First-principles data

a pair of neutral B and Ta atoms in vacuum (lowest electronic state found, head-on collision, by centre-of-mass energy) was studied in scalar-relativistic r2SCAN (remark: not checked against measurements; lacks spin-orbit coupling, which matters here), where its turning-point distance for a collision energy of 1 eV equals 1.469 Å, its turning-point distance for a collision energy of 3 eV equals 1.399 Å, its turning-point distance for a collision energy of 10 eV equals 1.243 Å, its turning-point distance for a collision energy of 30 eV equals 1.048 Å, its turning-point distance for a collision energy of 100 eV equals 0.817 Å and its turning-point distance for a collision energy of 300 eV equals 0.611 Å.
Within PBEsol on HSE06 geometries, Pt at an interstitial site in Si (charge +1, spin 1/2, about C2h symmetry, nucleus: Si with 4 Si at 2.32 to 2.36 Å, 2.32 Å from the atom with the most spin, mean of 2 alike) (remark: probably depends on the cell's size) is found to have a Voronoi atomic spin population ρ of 0.008 electrons.